Simulation summary

## BaCaGeSe4 (P21/m)
r2SCAN+rVV10 shifted to the HSE06 gap results
refractive index at 589 nm (at 46° from a): 2.53
refractive index at 589 nm (at 29° from c): 2.57
refractive index at 589 nm (along b): 2.58

## monoclinic ordered Mg₀.₅Hg₀.₅S (No. 8)
r2SCAN meta-GGA results
distance to the next valence band: 0.06 eV

## tetragonal ordered ZnGe₀.₅Si₀.₅N₂ (No. 82)
r2SCAN meta-GGA results
shear modulus: 115 GPa
Young's modulus: 289 GPa
Poisson ratio: 0.26
density: 5.55 g/cm³
hydrostatic bulk modulus: 202 GPa
universal anisotropy index: 0.92

## monoclinic Ag₃GeSe₂S₂ (No. 5)
r2SCAN meta-GGA results
shear modulus: 12.0 GPa
Young's modulus: 33.5 GPa
Poisson ratio: 0.40
density: 5.36 g/cm³
hydrostatic bulk modulus: 56.5 GPa
universal anisotropy index: 1.4

## AlTa(PO4)2(SO4) (Cc)
r2SCAN shifted to the HSE06 gap results
onset of direct absorption at 1 per μm: 5.33 eV
calculated onset above band gap: 0.16 eV
onset of direct absorption at 10 per μm: 5.57 eV
direct absorption at 589 nm: 0.00 per μm
efficiency of an ideal solar cell 0.5 μm thick by direct absorption: 0.0 %

## orthorhombic Sr₂Ir₃ (No. 64)
r2SCAN meta-GGA results
permittivity at 633 nm (ε1): -0.44
permittivity at 633 nm (ε2): 19

## tetragonal Ni₅RhPt₄ (No. 123)
r2SCAN meta-GGA results
resistivity times mean free path along worst axis: 11.3 ×10⁻¹⁶ Ω m²
spin polarisation of current: 30 %

## CaCoSn (P4/nmm)
r2SCAN+rVV10 results
remark: metallic, and in good metals electrons carry most of the heat
bulk over shear modulus: 1.66
longitudinal sound speed: 4.33 km/s
transverse sound speed: 2.50 km/s
mean sound speed: 2.78 km/s
Debye temperature: 292 K
minimum lattice thermal conductivity: 0.65 W/(m K)

## monoclinic Sr₂Pb₂HoCu₃O₈ (No. 14)
r2SCAN shifted to the HSE06 gap results
refractive index at long wavelengths: 2.39
electronic permittivity: 5.69
refractive index at 589 nm: 2.61
birefringence at long wavelengths: 0.143
birefringence at 589 nm: 0.245
onset of direct absorption at 1 per μm: 2.45 eV

## BAsO3 (P-1)
r2SCAN+rVV10 results
distance to the next valence band: 0.40 eV

## tetragonal Hf₃Re₂Tl (No. 123)
r2SCAN meta-GGA results
mean interband ε2 from 800 to 2500 nm: 19

## Sr3CaPd (Cm)
r2SCAN meta-GGA results
elastic constant (C44): 13.1 GPa
elastic constant (C55): 8.3 GPa
elastic constant (C66): 10.8 GPa
elastic constant (C15): 0.0 GPa
elastic constant (C25): -2.0 GPa
elastic constant (C35): 5.4 GPa

## orthorhombic CaCu₅Ge₂ (No. 71)
r2SCAN meta-GGA results
elastic constant (C44): 14.1 GPa
elastic constant (C55): 52.2 GPa
elastic constant (C66): 38.9 GPa

## monoclinic Rb₃Sc₂TiSe₆ (No. 12)
HSE06 hybrid DFT results
calculated band gap: 1.9 eV

## Cs2U3Se8 (C2/m)
r2SCAN+rVV10 results
effective density of valence states at 300 K: 1.2e+20 per cm³
distance to the next valence band of its spin: 0.46 eV
distance to the valence top of the other spin: 0.76 eV

## triclinic C₈H₂₂I₆N₂ (No. 2)
r2SCAN+rVV10 shifted to the HSE06 gap results
refractive index at 589 nm (at 44° from b): 1.76
refractive index at 589 nm (at 46° from b): 1.79
refractive index at 589 nm (at 37° from c): 4.12

## tetragonal TiFeIr₆ (No. 123), 193Ir Mössbauer resonance
r2SCAN meta-GGA results
mean isomer shift against Ir metal: 0.56 mm/s

## tetragonal BaPd₂GaSb (No. 129)
r2SCAN meta-GGA results
colour CIELAB (L*): 77
colour CIELAB (a*): 7
colour CIELAB (b*): 15
colour CIELAB (C*): 16

## rhombohedral Li₈ReO₆ (No. 148)
r2SCAN meta-GGA results
volume: 8 Å³ per atom

## Sr3TcH7 (P63/mmc)
r2SCAN meta-GGA results
field gradient Vzz (Tc): 2.63 ×10²¹ V/m²
field gradient's asymmetry (Tc): 0.00
quadrupole coupling size (Tc): 8.21 MHz
highest NQR line (Tc): 1.37 MHz

## Ti2Rh2In3 (R-3m)
r2SCAN meta-GGA results
plasma frequency: 3.15 eV
rms Fermi velocity: 3.76 ×10⁵ m/s
resistivity times mean free path: 20.3 ×10⁻¹⁶ Ω m²
lowest plasma frequency: 2.49 eV
highest plasma frequency: 4.17 eV
resistivity times mean free path along best axis: 11.8 ×10⁻¹⁶ Ω m²

## rhombohedral VW₇ (No. 166)
r2SCAN meta-GGA results
permittivity at 633 nm (ε1): -0.83
permittivity at 633 nm (ε2): 26

## tetragonal Ca₄PtAu (No. 123)
r2SCAN meta-GGA results
resistivity times mean free path along worst axis: 25.3 ×10⁻¹⁶ Ω m²

## monoclinic ordered Sr₀.₅Ca₀.₅IBr (No. 12)
r2SCAN+rVV10 results
nearest neighbours (Ca–Br): 2.90 Å
nearest neighbours (Sr–Br): 3.05 Å
nearest neighbours (Ca–I): 3.13 Å